Simulation summary

According to transition-state theory on r²SCAN+rVV10, the reaction Si-O + CH3OH → Si-OCH3 + H-O of one molecule with one Si-O bond in Si2N2O with an amorphous structure (at one 1.63 Å bond selected for low transition-state and product energies, attacked Si coordinated by 3 O and 1 N, leaving O by 2 Si, Si–O–Si angle 120°) (remark: not checked against measurements; a learned potential made the glass; the attacked bond doesn't fully break; no tunnelling or back reaction) has a log10 of the prefactor in s⁻¹ (including the zero-point term, 900 °C) of 13.5.

According to transition-state theory on r²SCAN+rVV10, the reaction Si-H + HBr → Si-Br + H2 of one molecule with one Si-H bond in non-crystalline SiCN hydrogenated to 21 at.% H (cell formula Si46N32C26H28) (for a single 1.5 Å bond judged typical, the attacked silicon binding hydrogen at 1.50 Å and three carbon atoms at 1.78, 1.82 and 1.97 Å, the leaving hydrogen binding 1 Si) (remark: not checked against measurements; the glass is a bond-switching model; other bonds change too; no tunnelling or back reaction) has a log10 of the prefactor in s⁻¹ (including the zero-point term, 25 °C) of 12.2, a log10 of the prefactor in s⁻¹ (including the zero-point term, 400 °C) of 12.4 and a log10 of the prefactor in s⁻¹ (including the zero-point term, 900 °C) of 12.6.

At the transition-state theory on r²SCAN+rVV10 level, the reaction Si-Si + HCl → Si-Cl + H-Si of one molecule with one Si-Si bond in Si44O66 model of amorphous SiOₓ with x = 1.5 (Si–Si bond of 2.42 Å selected to give a low product energy, with 2 O and 2 Si around the attacked Si and 2 O plus 2 Si on the leaving Si, at angles of 102°, 111° and 117° to the bond) (remark: not checked against measurements; the glass is a bond-switching model; other bonds change too; the highest of 3 saddles; no tunnelling or back reaction) shows a log10 of the prefactor in s⁻¹ (including the zero-point term, 900 °C) of 11.9.

According to transition-state theory on r²SCAN+rVV10, the reaction Se-Se + CH3OH → Se-OCH3 + H-Se of one molecule with one Se-Se bond in amorphous GeSe2 (at one 2.36 Å bond picked for a low transition state, with the attacked Se bonded to 1 Ge and 1 Se, and the leaving Se to 1 Se and 1 Ge at an angle of 101° to the bond) (remark: not checked against measurements; a learned potential made the glass; a higher saddle may lie on the way; no tunnelling or back reaction) has a log10 of the prefactor in s⁻¹ (including the zero-point term, 25 °C) of 14.2, a log10 of the rate constant in s⁻¹ (once the molecule is beside the bond, 400 °C) of 0.1, a log10 of the rate per bond in s⁻¹ (in equilibrium with the gas at 1 bar, 400 °C) of -5.4, a log10 of the prefactor in s⁻¹ (including the zero-point term, 400 °C) of 12.8, a log10 of the rate constant in s⁻¹ (once the molecule is beside the bond, 900 °C) of 5.1 and a log10 of the rate per bond in s⁻¹ (in equilibrium with the gas at 1 bar, 900 °C) of -1.3.

According to transition-state theory on r²SCAN+rVV10, the reaction Si-O + HBr → Si-Br + H-O of one molecule with one Si-O bond in Si30C10O55H30 supercell representing OSG (SiCOH) with 1 terminal methyl per 3 Si (single site chosen for a low-energy transition state: bond length 1.65 Å, Si under attack with 3 O and 1 C neighbors, departing O with 2 Si neighbors and a bond angle of 122°) (remark: not checked against measurements; the glass is a bond-switching model; rough, as the saddle's unstable mode wasn't resolved; no tunnelling or back reaction) has a log10 of the prefactor in s⁻¹ (including the zero-point term, 25 °C) of 10.5, a log10 of the rate constant in s⁻¹ (once the molecule is beside the bond, 400 °C) of 2.4, a log10 of the rate per bond in s⁻¹ (in equilibrium with the gas at 1 bar, 400 °C) of -1.4, a log10 of the prefactor in s⁻¹ (including the zero-point term, 400 °C) of 11.2, a log10 of the rate constant in s⁻¹ (once the molecule is beside the bond, 900 °C) of 6.3 and a log10 of the rate per bond in s⁻¹ (in equilibrium with the gas at 1 bar, 900 °C) of 1.5.

At the transition-state theory on r²SCAN+rVV10 level, the reaction Si-C + HBr → Si-Br + H-C of one molecule with one Si-C bond in amorphous silicon oxycarbide with 9% C and no H (modelled as Si42C10O64) (at one 1.97 Å bond picked for a low transition state, with the attacked Si bonded to 2 O and 2 C, and the leaving C to 4 Si at angles of 84°, 104° and 129° to the bond) (remark: not checked against measurements; the glass is a bond-switching model; no tunnelling or back reaction) shows a log10 of the prefactor in s⁻¹ (including the zero-point term, 25 °C) of 12.8, a log10 of the rate constant in s⁻¹ (once the molecule is beside the bond, 400 °C) of 2.2, a log10 of the rate per bond in s⁻¹ (in equilibrium with the gas at 1 bar, 400 °C) of -3.1, a log10 of the prefactor in s⁻¹ (including the zero-point term, 400 °C) of 12.4, a log10 of the rate constant in s⁻¹ (once the molecule is beside the bond, 900 °C) of 6.4 and a log10 of the rate per bond in s⁻¹ (in equilibrium with the gas at 1 bar, 900 °C) of 0.6.

According to transition-state theory on r²SCAN+rVV10, the reaction Si-O + H2 → Si-H + H-O of one molecule with one Si-O bond in amorphous La2Si2O7 (at one 1.61 Å bond picked as typical, with the attacked Si bonded to 4 O, and the leaving O to 1 Si and 2 La at angles of 95° and 139° to the bond) (remark: not checked against measurements; a learned potential made the glass; other bonds change too; includes the molecule's move from another atom, where it may react more easily; the attacked bond doesn't fully break; no tunnelling or back reaction) has a log10 of the prefactor in s⁻¹ (including the zero-point term, 25 °C) of 13.2, a log10 of the prefactor in s⁻¹ (including the zero-point term, 400 °C) of 12.8 and a log10 of the prefactor in s⁻¹ (including the zero-point term, 900 °C) of 12.7.